When In on the Al site (In$_{Al}$) in Al1 Co2 Si2 (P-3m1, trigonal) (site fraction 1/9) is calculated with optB88-vdW (remark: doubtful: it includes the strain energy of another functional's geometry), the energy of substitution is 2.26 eV.
We ran HSE06 hybrid DFT on a neutral vacancy on the S sublattice (V$_{S}$) (site 6 of 7) in a sheet of Mo3 Nb2 S7 Se3 (30 atoms per supercell, pure elements as reference) (remark: doubtful: it includes the strain energy of another functional's geometry) and found that its formation enthalpy is 3.14 eV.
When Ga1 Pt1 V1 (Cmcm, orthorhombic) is calculated with r2SCAN meta-GGA, the lattice parameter along the a axis is 4.339 Å, the lattice constant b is 7.596 Å and the c-axis length is 5.380 Å.
We ran r2SCAN+SOC on neutral interstitial Al (Al$_{i}$) in Al2 Au1 Ca1 Pt1 (P4/nmm, tetragonal) (30 atoms per supercell, pure elements as reference) (remark: doubtful: it includes the strain energy of another functional's geometry) and found that its formation enthalpy is 1.05 eV.
We ran HISS+SOC on Ag3Pd2Sn (C2) and found that its mean density of states in a window of roughly ±0.4 eV centred on E$_{F}$ is 0.260 states/eV per atom and its energy relative to the composition-weighted average of Pd$_{5}$Sn and Ag$_{5}$Sn in their R32 forms is -46.32 meV atom⁻¹.
We ran DFT (PBEsol) on a neutral vacancy on the O sublattice (V$_{O}$) (site 2 of 2) in Cu3 La4 O4 S4 (Fmm2, orthorhombic) (30 atoms per supercell, pure elements as reference) (remark: doubtful: it relaxed to a cell whose proportions differ from the given one's by over 8%) and found that its formation enthalpy is 3.23 eV.
When the (110) face of As1 Ga1 O4 (C222$_{1}$, orthorhombic) (slab thickness = 10.0 Å) is calculated with DFT-LDA, the ionization energy is 8.32 eV.
When a neutral vacancy on the O sublattice (v$_{O}$) (next to 2 Cr and 4 Mg) in Cr1 Mg6 O8 V1 (P4/mmm, tetragonal) (32 atoms per supercell, pure elements as reference) is calculated with HSE06 hybrid DFT (remark: doubtful: it includes the strain energy of another functional's geometry), the formation enthalpy is 5.56 eV.
When Bi2 Ca3 H1 Na1 (Immm, orthorhombic) is calculated with PET-OMat-S (machine-learned potential), the arithmetic mean of the Voigt and Reuss shear moduli is 24.24 GPa, the VRH Young's modulus is 58.41 GPa, the VRH Poisson's ratio is 0.205, the longitudinal wave velocity of the polycrystalline aggregate is 3.650 km s⁻¹, the transverse elastic wave velocity in the polycrystal is 2.224 km s⁻¹ and the Debye temperature derived from elastic moduli is 243.1 K.
We ran HSE06 hybrid DFT on a (001) film of Ga1 Ni1 O3 (t$_{film}$ ≈ 9 Å, surface ∥ parent {0001}_hex, Al replacing the outermost Ga) and found that its maximum spin magnetic moment on a single atom is 1.717 μB.
When the (100) face of Cl5 Cs2 Tl1 (I4mm, tetragonal) (slab thickness = 15.4 Å) is calculated with SOGGA, the ionization energy is 7.10 eV.
We ran PBEsol+SOC on Ag3 Li1 O6 Ru2 (C2/m, monoclinic) and found that its magnetic moment is 0.33 μB per atom.
When Cd substituting for Ga in In5GaTeSe5 (P3m1) (1 in 4) is calculated with HSE06+D3(BJ), the computed largest energy gap near the Fermi level is 0.623 eV, the computed highest occupied to lowest unoccupied eigenvalue gap is 0.000 eV, the total magnetization of the cell is 1 μB and the maximum spin magnetic moment on a single atom is 0.111 μB.
We ran DFT (PBEsol) on the (100) face of Cu1 Ir1 Zr1 (Cmcm, orthorhombic) (slab thickness = 8.4 Å) and found that its mean density of states in a window of roughly ±0.2 eV centred on E$_{F}$ is 0.656 states/eV per atom.
We ran WC on the (11-20) face of Ag1 Br1 O2 Sr2 (R-3m, rhombohedral) (slab thickness = 8.0 Å) and found that its specific surface energy is 0.69 J m-2.
When K1 Te5 Tl1 (Cm, monoclinic) is calculated with HSE06 hybrid DFT, the mean density of states in a window of roughly ±0.4 eV centred on E$_{F}$ is 0.068 states/eV per atom.
When the (001) face of Mg1 O6 Si2 Zn1 (C2/c, monoclinic) (slab thickness = 5.0 Å) is calculated with HSE06 hybrid DFT, the mean nearest-neighbour distance is 1.692 Å, the geometric slab thickness excluding atomic radii is 3.737 Å and the smallest interatomic separation is 1.587 Å.
When a neutral Cr-on-Ir antisite (site 1 of 2) in CrIr2Rh (I-4m2) (32-atom cell) is calculated with r2SCAN meta-GGA, the mean density of states in a window of roughly ±0.4 eV centred on E$_{F}$ is 0.917 states/eV per atom and the degree of spin polarisation around E$_{F}$ is 19.58 %.
When neutral interstitial H (H$_{i}$) in Co3 Si2 Zr1 (C2/m, monoclinic) (36 atoms per supercell, pure elements as reference) is calculated with PET-OMat-S (machine-learned potential), the formation enthalpy is -0.02 eV.
We ran PBEsol+DMFT on F on the O site (F$_{O}$) (3-fold site) in β-CoSO$_{4}$ (site fraction 1/32) (remark: not the ground state) and found that its largest long-lived d-shell local moment in the paramagnetic state is 2.884 μB and its maximum equal-time d-shell moment is 2.905 μB.
When Y4SeS2 (R-3m) is calculated with r2SCAN meta-GGA, the mean density of states in a window of roughly ±0.2 eV centred on E$_{F}$ is 0.481 states/eV per atom.
We ran HSE12s on LaRuGeSi2 (I4mm) and found that its mean density of states in a window of roughly ±0.4 eV centred on E$_{F}$ is 0.296 states/eV per atom.
When the (101) face of Ge1 Mg2 Se4 (I-42m, tetragonal) (slab thickness = 15.7 Å) is calculated with WC (remark: doubtful: it includes the strain energy of another functional's geometry), the specific surface energy is 0.30 J m-2.
When Al1 Ga1 Zr4 (P4/mcc, tetragonal) is calculated with r2SCAN meta-GGA, the mean density of states in a window of roughly ±0.4 eV centred on E$_{F}$ is 1.050 states/eV per atom.
We ran r2SCAN meta-GGA on Au4 Hf1 Pd4 (I4/mmm, tetragonal) and found that its ΔE$_{f}$ is -0.47 eV per atom.
We ran HISS on Fe3Pt4Cu (P4/mmm) and found that its mean density of states in a window of roughly ±0.4 eV centred on E$_{F}$ is 0.279 states/eV per atom, its degree of spin polarisation around E$_{F}$ is -23.63 % and its maximum spin magnetic moment on a single atom is 3.557 μB.
We ran vdW-DF3-opt1 on W on the Mo site (W$_{Mo}$) in Mo2 Nb1 Ta1 (P4/mmm, tetragonal) (12.5% W-doped) and found that its mean density of states in a window of roughly ±0.4 eV centred on E$_{F}$ is 0.736 states/eV per atom.
We ran DFT (PBEsol) on a neutral vacancy on the Pt sublattice (V$_{Pt}$) (next to 12 Pt) in Pt7 Sb1 (Fm-3m, cubic) (32-atom host supercell, Pt-rich regime) and found that its formation enthalpy is 1.25 eV.
When the (001) face of Ga6 Mn5 (Immm, orthorhombic) (slab thickness = 5.9 Å) is calculated with r2SCAN meta-GGA, the specific surface energy is 1.08 J m-2.
When P on the O site (P$_{O}$) in Li3 Nb4 O12 Sr1 (Im-3, cubic) (site fraction 1/24) is calculated with r2SCAN meta-GGA, the energy of substitution is 6.31 eV.
When Bi on the Mo site (Bi$_{Mo}$) (site 3 of 3) in Cr1 Mo7 N8 (P3m1, trigonal) (site fraction 1/14) is calculated with DFT (PBEsol), the energy of substitution is 6.83 eV.
When the (100) surface of Ti5Ge (Cmmm) (3.9 Å film) is calculated with DFT-LDA, the mean density of states in a window of roughly ±0.2 eV centred on E$_{F}$ is 1.495 states/eV per atom.